Q: What does r2SCAN+D3(BJ)-ATM give for an isolated sheet of trigonal Hf₂ZrSe₆ (#162) (1 layer)?
A: The CBM depth below vacuum is 5.00 eV.

Q: What does r²SCAN give for a (010)-oriented PbCl2-type BaCl₂ surface (9.4 Å film)?
A: The CBM depth below vacuum is 1.23 eV.

Task: estimate the HSE result for an isolated sheet of monoclinic AgInI₄ (#10) (1 layer).
Answer: CBM depth below vacuum 4.65 eV

Q: What does PBE0@PBE give for a (0001)-oriented β-Si₃N₄ surface (5.9 Å film)?
A: The CBM depth below vacuum is 3.06 eV.
When Si3N4 (amorphous) is measured, the electron affinity is 2.1 eV.

Q: What does GGA-PBE give for the (010) surface of SrCaSi (Pnma) (9.8 Å film)?
A: The CBM depth below vacuum is 2.40 eV.

Task: estimate the GGA-PBE result for a (010)-oriented monoclinic In₃Ga₂As₅ surface (#8) (6.4 Å film).
Answer: CBM depth below vacuum 4.46 eV

Q: What does r2SCAN+D3(BJ) give for an isolated sheet of rhombohedral In₂TeSe (#160) (2 layers) (remark: doubtful)?
A: The CBM depth below vacuum is 4.15 eV.

Task: estimate the PBE+rVV10L result for a (100)-oriented orthorhombic Ga₃As₂Sb surface (#44) (8.3 Å film).
Answer: CBM depth below vacuum 3.99 eV

Q: What does PBE+D3 give for the (11-20) surface of CuPt-ordered InGaSb2 (R3m) (4.5 Å film)?
A: The CBM depth below vacuum is 3.86 eV.

Q: What does LDA give for a sheet of LiOH (P4/nmm) (5 layers)?
A: The CBM depth below vacuum is 1.21 eV.

Task: estimate the GGA-PBE result for a (100)-oriented tetragonal CuIn₂PS₂ surface (#119) (4.0 Å film).
Answer: CBM depth below vacuum 4.16 eV

Q: What does PBE+D4 give for an isolated sheet of BN?
A: The CBM depth below vacuum is 1.12 eV.

Task: estimate the GGA-PBEsol result for a (11-20)-oriented trigonal Hg₂SSe surface (#156) (6.4 Å film).
Answer: CBM depth below vacuum 4.47 eV

Q: What does LDA give for a (100)-oriented monoclinic Sc₃In₂N₅ surface (#12) (18.6 Å film)?
A: The CBM depth below vacuum is 3.52 eV.

Task: estimate the HSE06@PBE result for a (110) surface slab of InAs (about 9 Å thick, with P for the outermost As) (remark: doubtful: the k-mesh, or the interpolation on it, may be too coarse).
Answer: CBM depth below vacuum 4.14 eV

Q: What does PBE+D3 give for an isolated sheet of monoclinic Ga₂TeSe (#8) (2 layers) (remark: doubtful)?
A: The CBM depth below vacuum is 3.89 eV.

Task: estimate the r²SCAN result for a (11-20)-oriented trigonal SnGe₂ surface (#156) (8.5 Å film, hydrogen-capped).
Answer: CBM depth below vacuum 3.59 eV

Q: What does GGA-PBEsol give for a (100)-oriented orthorhombic OsSnS surface (#31) (6.1 Å film)?
A: The CBM depth below vacuum is 4.31 eV.

Task: estimate the PBE+D3(BJ) result for an isolated sheet of rhombohedral InGaSSe (#160) (1 layer).
Answer: CBM depth below vacuum 4.50 eV

Task: estimate the r²SCAN result for a (11-20)-oriented rhombohedral InGaPAs surface (#160) (6.2 Å film).
Answer: CBM depth below vacuum 4.64 eV

Q: What does HSE give for a sheet of Bi2Te3?
A: The CBM depth below vacuum is 4.25 eV.

Task: estimate the LDA result for a (111)-oriented vacancy-ordered double perovskite Rb₂TiCl₆ surface (#225) (5.7 Å film).
Answer: CBM depth below vacuum 4.75 eV

Q: What does RPBE give for a (100)-oriented orthorhombic Li₂GeO₃ surface (#36) (4.8 Å film)?
A: The CBM depth below vacuum is 2.13 eV.

Q: What does PBE+D3(BJ) give for a (010)-oriented orthorhombic InGaAlP₃ surface (#44) (7.9 Å film)?
A: The CBM depth below vacuum is 4.16 eV.